dissociation of P(O)H into PO and H in the gas phase
functional: B2GP-PLYP-D3(BJ)//ωB97X-D3(BJ)
remark: not checked against measurements
D_0: 2.68 eV

loss of a C atom from CHC* to the Ru(0001) surface, leaving CH* + C*
functional: harmonic transition-state theory on RPBE//rev-vdW-DF2
log10 of the rate constant of the forward reaction in s⁻¹ at 200 °C: 2.0
log10 of the rate constant of the forward reaction in s⁻¹ at 300 °C: 3.9
log10 of the rate constant of the forward reaction in s⁻¹ at 400 °C: 5.2
log₁₀(k_−1/s⁻¹), reverse step, per site with θ = 1 for each reacting adsorbate, T = 300 °C: 1.5

4H-SiC (P63mc), Y on C's site, 4H polytype, quasi-cubic (k) C site, charge +3, Y relaxed off the site, like an interstitial beside a vacancy, no free-carrier scattering, averaged over directions
functional: r²SCAN + T-matrix and Boltzmann transport
remark: this method missed its lab check on dopants that give free carriers; the defect's scattering is probably a little low
defect density threshold for 10% suppression of κph at T = 300 K: 1.1e+18 per cm³
defect density threshold for 50% suppression of κph at T = 300 K: 2.3e+19 per cm³

the gas-phase ion-pair formation e⁻ + RuCl(CO)3 → Ru(CO)3⁺ + Cl⁻ + e⁻
functional: ωB97M-V//ωB97X-D3(BJ)
remark: not checked against measurements
thermodynamic threshold energy at 0 K: 7.24 eV

gaseous TaMe5, name: pentamethyltantalum
functional: r²SCAN-D4//ωB97X-D3(BJ)
remark: not checked against measurements
first vertical ionization energy: 8.46 eV
adiabatic IE with rearrangement upon ionization: 7.40 eV
EA_v: 0.11 eV
adiabatic electron affinity: 0.29 eV
anion VDE: 0.66 eV

decomposition of adsorbed AlCp(N(CH3)2)2 to adsorbed AlCp(N(CH3)2) and adsorbed N(CH3)2 on the Al/Co-terminated (110) surface of CoAl
functional: harmonic transition-state theory on RPBE//rev-vdW-DF2
log₁₀(k_−1/s⁻¹), reverse step, per site with θ = 1 for each reacting adsorbate, T = 300 °C: 5.6
reactive sticking coefficient at 300 °C (log10): -4.8

amorphous InGaZnO4 (a-InGaZnO4), O atom (bonded to 2 In and 1 Zn at 1.92 to 2.07 Å), defect-free quenched configuration #8
functional: LAK on r²SCAN geometries
remark: such values missed their lab check; a learned potential made the glass
C_Q(¹⁷O): 4.73 MHz

aqueous cleavage of the Sn-O bond of Sn(OH)3-OZn(OH)(H2O)2 (a cluster model of an oxide of In, Ga, Zn or Sn, such as IGZO or ITO) by H3PO4, plus 3 explicit H2O, etchant conc. 1 M, route beginning with attachment of the incoming group to the metal
functional: ωB97M-V/SMD//B3LYP-D4
remark: this method missed its lab check; the metal has fewer neighbors than in many solids, so may react far more easily than its film; the metal may hold too few waters; ωB97M-V's barriers on metals are below measured ones; forms with a further bridge, which can be much lower, were left out
gas-phase electronic contribution to the activation free energy at 25 °C: 22.2 kJ mol⁻¹
implicit-solvent correction to the activation free energy at 25 °C: 36.3 kJ mol⁻¹
ZPE contribution to ΔG‡ at 25 °C: 2.0 kJ mol⁻¹
thermal enthalpy term in the activation free energy at 25 °C: -5.4 kJ mol⁻¹
entropic contribution (−TΔS‡) to the Gibbs free energy of activation at 25 °C: 10.3 kJ mol⁻¹

Ir(111) surface with a 1/4 ML (2×2) oxygen overlayer in fcc hollow sites, surface Ir atom (bonded to 9 Ir, and to 2 C of the adsorbate; 1.1 Å below the adsorbate-free surface's top heavy atom; one of 2 alike) beside the adsorbed product of the step RuCp2 → Ru(C5H5)* + C5H5*, θ = 0.98 nm⁻²
functional: PBEsol ΔSCF on r²SCAN+rVV10 geometries
remark: its lab check passed, but had no case like this; the product may have lower forms
Fermi-referenced Ir 4f7/2 XPS binding energy calibrated to a single measured peak: 60.58 eV
Ir 4f7/2 binding energy shift relative to the substrate peak: -0.23 eV

gas-phase dissociative electron attachment e⁻ + MnMe(CO) → MnMe⁻ + CO
functional: CCSD(T)//ωB97X-D3(BJ)
remark: not checked against measurements; spin-contaminated; a structure keeps a stray imaginary mode
thermodynamic threshold energy at 0 K: -0.36 eV

gaseous CH3NHCHCH2
functional: PBE0-D3(BJ)
μ: 1.78 D
HOMO level: -5.81 eV
theoretical ε_LUMO − ε_HOMO: 5.60 eV
vibrational zero-point energy: 256.5 kJ mol⁻¹
Sm° (T = 298 K): 297 J/(mol K)

wurtzite GaN, gallium self-interstitial (Ga_i), charge +2, spin 1/2, about C3v symmetry, nucleus: N with 5 Ga at 1.95 to 2.23 Å, 1.95 Å from the atom with the most spin, mean of 3 alike
functional: PBEsol on HSE06 geometries
isotropic ¹⁴N hfcc: 34.9 MHz
dipolar hyperfine coupling T of ¹⁴N (A∥ = A_iso + 2T): 3.03 MHz
¹⁴N nuclear quadrupole coupling constant: 0.70 MHz
spin-up minus spin-down electron count in the atom's Voronoi cell: 0.068 electrons

isolated neutral K–Te diatomic system, lowest state found, head-on (180° c.m. scattering), c.m. energies
functional: scalar-relativistic ωB97M-V
remark: not checked against measurements
internuclear separation at closest approach for E = 1 eV: 2.190 Å
internuclear separation at closest approach for E = 3 eV: 2.047 Å
internuclear separation at closest approach for E = 10 eV: 1.780 Å
internuclear separation at closest approach for E = 30 eV: 1.476 Å
internuclear separation at closest approach for E = 100 eV: 1.155 Å
internuclear separation at closest approach for E = 300 eV: 0.861 Å

chromium-doped HfO2 in the polar Pca2_1 phase, Cr on 6.25% of cation sites with compensating V_O on 1.56% of O sites, zero stress, one Hf30Cr2O63 special quasirandom structure (SQS)
functional: PBEsol
mean static relative permittivity at constant strain: 21.8
clamped static relative permittivity along a (long axis): 19.6
constant-strain static dielectric constant, b-axis component: 23.8
static relative permittivity εr along the polar c-axis at constant strain: 21.9

zinc-blende GaAs (F-43m), Cd on Ga's site, charge -1, no free-carrier scattering
functional: HSE06 (partly with r²SCAN force constants) + T-matrix and Boltzmann transport
remark: the same calculation in r2SCAN missed its lab check on dopants that give free carriers; the defect's scattering is probably a little low
defect density threshold for 10% suppression of κph at T = 300 K: 9.2e+18 per cm³
defect density threshold for 50% suppression of κph at T = 300 K: 2.4e+20 per cm³

bare Ge(100) in the p(2×2) buckled-dimer reconstruction, surface Ge atom (bonded to 3 Ge, and to N of the adsorbate; 0.6 Å below the adsorbate-free surface's top heavy atom) beside reacted NF3 (split into F2N (on Ge) and F (on Ge)), θ = 0.78 nm⁻²
functional: r²SCAN on r²SCAN+rVV10 geometries
remark: other products may be lower
net Bader charge of the germanium atom in the ground state: 0.42 e
Bader charge on Ge in the core-hole state, including the charge of the hole: 0.16 e